Er in P63/mmc was studied in vdW-DF-cx (remark: 4f moments left out), where its μ_spin(Er) equals 0.00 μB. Experiment gives Er (P63/mmc) an ordered moment of 9 μB (hcp, for Er, neutron diffraction).